Formula & Symmetry & Case & observed & Method & Result \\
\hline
TaBaF6 & R-3 & - & - & DFT-r2SCAN & density 6.06 g/cm³; energy above competing phases 123 meV/atom; cohesive energy 5.57 eV/atom \\
Ba$_3$HgSnSe$_2$S$_2$F$_4$ & C222$_1$ & - & - & DFT-r2SCAN & density 5.23 g/cm³; energy above competing phases 52 meV/atom; cohesive energy 4.32 eV/atom \\
MgAl2N2 & R-3m & - & - & DFT-r2SCAN & density 3.14 g/cm³; energy above competing phases 208 meV/atom; cohesive energy 4.79 eV/atom \\
TbCuS$_2$ & P2$_1$/c & - & - & r2SCAN+rVV10 & density 6.47 g/cm³; energy above competing phases -26 meV/atom \\
Ti2NbN4 & Cmmm & - & - & DFT-PBEsol & density 5.43 g/cm³; energy above competing phases 201 meV/atom; states at Fermi level 0.22 per eV per atom \\
Ta$_4$WC$_4$ & Pnma & - & - & DFT-r2SCAN & density 14.98 g/cm³; energy above competing phases 29 meV/atom; cohesive energy 8.39 eV/atom; states at Fermi level 0.33 per eV per atom \\
TiFeSi & P-62m & - & TiFeSi (ordered Fe2P-type superstructure, orthorhombic, Ima2): density 5.57 g/cm³ (directly measured density) & r2SCAN+rVV10 & density 5.58 g/cm³; energy above competing phases -24 meV/atom; cohesive energy 5.55 eV/atom; states at Fermi level 0.44 per eV per atom \\
CsHf3Sn2Bi3 & P6/mmm & - & - & r2SCAN+rVV10 & density 9.37 g/cm³; energy above competing phases 114 meV/atom; cohesive energy 4.22 eV/atom; states at Fermi level 0.52 per eV per atom \\
NaLi$_9$Pt$_7$As$_4$ & P-6 & - & - & r2SCAN+rVV10 & density 9.26 g/cm³; energy above competing phases 169 meV/atom; cohesive energy 3.89 eV/atom; states at Fermi level 0.28 per eV per atom \\
CuAuAl$_2$O$_4$ & P-6m2 & - & - & DFT-r2SCAN & density 7.46 g/cm³; energy above competing phases 77 meV/atom; cohesive energy 5.42 eV/atom \\
ordered Ga$_{0.5}$Al$_{0.5}$Te & Cmc2$_1$ & - & - & r2SCAN+rVV10 & density 4.68 g/cm³; energy above competing phases 13 meV/atom; cohesive energy 3.38 eV/atom \\
Fe$_2$AlB$_2$ & Cmmm & - & - & DFT-r2SCAN & density 5.88 g/cm³; states at Fermi level 0.13 per eV per atom \\
ordered RuGe$_{0.125}$Si$_{0.875}$ & Pm-3m & - & - & DFT-r2SCAN & density 8.93 g/cm³; energy above competing phases 25 meV/atom; cohesive energy 6.02 eV/atom; states at Fermi level 0.12 per eV per atom \\
Sr$_2$ZrTi$_2$O$_8$ & P1 & - & - & DFT-r2SCAN & density 4.98 g/cm³; cohesive energy 6.67 eV/atom \\
Ta$_3$V$_3$MoSe$_{14}$ & R3 & - & - & r2SCAN+D4 & density 6.89 g/cm³; energy above competing phases 31 meV/atom \\
Zr$_{10}$Ga$_4$Sn$_3$N & P31m & non-spin-polarized & - & DFT-r2SCAN & density 7.20 g/cm³; cohesive energy 5.35 eV/atom; states at Fermi level 0.446 per eV per atom \\
HgBe$_2$Te$_3$ & Pmn2$_1$ & - & - & r2SCAN+rVV10 & density 6.41 g/cm³; energy above competing phases 46 meV/atom; cohesive energy 2.99 eV/atom \\
w-BN & - & - & density 3.48 g/cm³ (wurtzite, 300 K); BN (phase not stated): cohesive energy 1286.9 kJ/mol (atomization enthalpy at 298 K) & r2SCAN+rVV10 & density 3.50 g/cm³; energy above competing phases 42 meV/atom; cohesive energy 6.92 eV/atom \\
ordered Mg$_{0.8}$Zn$_{0.2}$O & C2/m & - & - & DFT-r2SCAN & density 4.30 g/cm³; energy above competing phases 18 meV/atom; cohesive energy 4.94 eV/atom \\
K$_2$Na$_4$Ca$_{18}$O$_{21}$ & P-3m1 & - & - & r2SCAN+rVV10 & density 3.11 g/cm³; energy above competing phases 46 meV/atom; cohesive energy 5.20 eV/atom; states at Fermi level 0.09 per eV per atom \\
CuSiB$_6$ & Cmce & - & - & DFT-r2SCAN & density 3.65 g/cm³; energy above competing phases 55 meV/atom; cohesive energy 5.69 eV/atom \\
PdZn & Pnma & - & - & DFT-r2SCAN & density 10.03 g/cm³; energy above competing phases 105 meV/atom; cohesive energy 3.28 eV/atom; states at Fermi level 0.32 per eV per atom \\
Ba$_6$Lu$_3$MgHO$_9$Br$_4$ & Amm2 & - & - & HSEsol & density 6.55 g/cm³; energy above competing phases 73 meV/atom \\
RbNb4O10 & C2/m & - & - & DFT-r2SCAN & density 3.68 g/cm³; energy above competing phases 73 meV/atom; cohesive energy 6.43 eV/atom; states at Fermi level 0.21 per eV per atom \\